First-principles data

alpha-cristobalite silica, (100) surface, 7.5 Å film
functional: DFT (PBEsol)
conduction band minimum below the vacuum level: 2.37 eV
experiment: SiO2 (amorphous): electron affinity 0.9 eV (300 K, approximate)

rhombohedral In$_{2}$AlGaS$_{6}$ (R3, No. 146), neutral aluminum-on-indium antisite (AlIn) (site 2 of 2), 30-atom cell, from the pure elements
functional: PET-OMat-S (machine-learned potential)
ΔE$_{f}$: -1.19 eV

orthorhombic HfVSi$_{2}$Ge$_{2}$ (F222, No. 22)
functional: DFT (PBEsol)
lattice parameter a: 4.894 angstrom
lattice constant b: 8.439 angstrom
cell length c: 8.709 angstrom
ρ: 7.958 g/cm^3
nearest-neighbor distance averaged over all atoms: 2.581 angstrom
V–neighbour distance averaged over the 10 closest atoms: 2.735 angstrom

rhombohedral In$_{3}$GaO$_{6}$ (R3, No. 146)
functional: revPBE
calculated widest band gap in the vicinity of the Fermi level: 1.272 eV
calculated occupied-unoccupied gap: 1.272 eV

Al6P2NAs3 (P31m), Er substituting for Al (site 1 of 3), 1 in 18
functional: r2SCAN meta-GGA
cell spin magnetic moment: 3 Bohr magnetons
largest atomic spin magnetic moment: 2.915 Bohr magnetons

LiRuGa2 (Fm-3m), (110) surface, 6.4 Å film
functional: DFT (PBE)
electronic density of states near the Fermi level (within about 0.2 eV): 0.551 states/eV per atom

tetragonal Sc$_{3}$InN$_{4}$ (P4/mmm, No. 123), oxygen dopant on a nitrogen site (ON) (next to 6 Sc), 1 in 16
functional: DFT (PBE)
lattice parameter a: 3.219 angstrom
cell length c: 9.190 angstrom
mean dopant–neighbour distance over the 6 closest atoms: 2.311 angstrom
change in average atomic volume: -0.280 %

tetragonal dizirconium silicide (I4/mcm, No. 140), (101) surface, 6.2 Å film
functional: AM05
electronic density of states near the Fermi level (within about 0.2 eV): 1.020 states/eV per atom

monoclinic PtPdNi$_{2}$Si$_{4}$ (Pm, No. 6)
functional: DFT (PBEsol)
atomic volume: 13.3 Å3/atom

La2PI2 (P-3m1)
functional: PBE+D3(BJ)
atomic volume: 34.2 Å3/atom

Pd (Fm-3m), (001) surface, 17.4 Å film
functional: PW91
remark: doubtful: it includes the strain energy of another functional's geometry
γ$_{surf}$: 1.48 J/m2
experiment: Pd (fcc, Fm-3m): mean surface energy 2.1 J/m²

cubic tin dioxide (Pa$\bar{3}$, No. 205)
functional: r2SCAN+rVV10
Hill shear modulus: 120.4 GPa
Hill-averaged Young's modulus: 308.9 GPa
c$_{11}$: 390.9 GPa
c$_{12}$: 159.9 GPa
c$_{44}$: 123.8 GPa
Poisson's ratio (Hill): 0.283
experiment: SnO2 (P42/mnm): Young's modulus 236 GPa (298 K), Poisson's ratio 0.29 (298 K); SnO2 (rutile, P42/mnm): shear modulus 101.8 GPa